Simulation summary

We ran r2SCAN on Co4AsP3Se4 [Cm] and found that its avg. NN distance at the Se site (4 neighbors) is 2.372 Å.

When CdMg₂Se₄Zn [Cm] is calculated with r2SCAN, the avg. NN distance at the Se site (4 neighbors) is 2.564 Å.